monoclinic indium gallium aluminum arsenide InGa$_{2}$AlAs$_{4}$ (#6) by PBE (remark: doubtful: the gap is so narrow that the bands may be inverted) => CBM effective mass 0.03 m₀
MgZnO2 (P3m1), 1 + 1 superlattice by PBE => CBM effective mass 0.25 m₀
tetragonal sodium lanthanum titanate (#123) by LDA => CBM effective mass 0.56 m₀
trigonal mercury zinc sulfide HgZnS$_{2}$ (#156) by LDA (VWN) (remark: doubtful: the gap is so narrow that the bands may be inverted) => CBM effective mass 0.05 m₀
ZrSnS2Se2 (C2), 1 + 1 superlattice by PBE => CBM effective mass 0.68 m₀
rock-salt strontium selenide by r2SCAN+D3(BJ) => CBM effective mass 0.39 m₀
tetragonal cesium tetrafluoroaluminate (#119) by r2SCAN => CBM effective mass 0.54 m₀
monoclinic Mg$_{2}$SnGeO$_{6}$ (#8), 1:1 superlattice by PBEsol => CBM effective mass 0.26 m₀
trigonal scandium indium nitride ScInN$_{2}$ (#156), 1:1 superlattice by LDA (VWN) => CBM effective mass 0.21 m₀
YAlO3 (R-3c) by r2SCAN => CBM effective mass 1.06 m₀
zinc-blende GaP (F-43m) by revPBE => CBM effective mass 0.09 m₀; vs experiment: electron mass 0.25 m_e (n-type, cyclotron mass, B along [100], pulsed-field cyclotron resonance)
triclinic Ge$_{2}$SnSiO$_{8}$ (#1), 1:1 superlattice by MS2 => CBM effective mass 0.50 m₀
rhombohedral Al$_{2}$InGaP$_{2}$As$_{2}$ (#160), 1:1 superlattice by LDA => CBM effective mass 0.09 m₀
triclinic Li$_{4}$TeSeO$_{6}$ (#1), 1:1 superlattice by LDA => CBM effective mass 1.03 m₀
2H-WSe2 (P63/mmc) by PBE+D3(BJ) => CBM effective mass 0.45 m₀
rhombohedral lithium tantalum niobium oxide Li$_{2}$TaNbO$_{6}$ (#146), 2:2 superlattice by r2SCAN (remark: doubtful) => CBM effective mass 1.31 m₀
trigonal AlBP$_{2}$ (#156) by PBEsol (remark: doubtful: the gap is so narrow that the bands may be inverted) => CBM effective mass 0.28 m₀
HfGeZr2O8 (P1), 1 + 1 superlattice by r2SCAN => CBM effective mass 2.70 m₀
Mg3Sn3S4Se2 (P2/c), 2 + 2 superlattice by PBE => CBM effective mass 0.26 m₀
monoclinic Be$_{2}$IBr$_{3}$ (#8) by r2SCAN+D3(BJ) => CBM effective mass 0.56 m₀
trigonal Mg$_{3}$O$_{2}$S (#164) by PBE => CBM effective mass 0.29 m₀
SnSiC2 (P63mc) by PBEsol => CBM effective mass 0.31 m₀
Cd2Zn2SeTe3 (Pmm2) by PBE => CBM effective mass 0.06 m₀
HgAl2S4 (I-4) by PBEsol => CBM effective mass 0.25 m₀
hexagonal gallium nitride (#194) by PBEsol (remark: doubtful: it relaxed to a cell whose proportions differ from the given one's by over 8%) => CBM effective mass 0.15 m₀; vs experiment: GaN (wurtzite, P63mc): electron mass 0.2 m_e (300 K)
tetragonal thorium nitride bromide (#129) by r2SCAN => CBM effective mass 0.80 m₀
orthorhombic CuGaSeS (#24), 1:1 superlattice by BLYP => CBM effective mass 0.06 m₀
tetragonal sodium silver chloride NaAgCl$_{2}$ (#123), 1:1 superlattice by LDA => CBM effective mass 0.29 m₀
trigonal Sn$_{2}$SiGeC$_{4}$ (#156), 3:3 superlattice by PBE => CBM effective mass 0.39 m₀
GeSnO4 (P21/m) by PBEsol => CBM effective mass 0.23 m₀
monoclinic BaSrZrTiO$_{6}$ (#6), 1:1 superlattice by LAK => CBM effective mass 2.36 m₀
tetragonal PTO by PBE (remark: doubtful) => CBM effective mass 1.04 m₀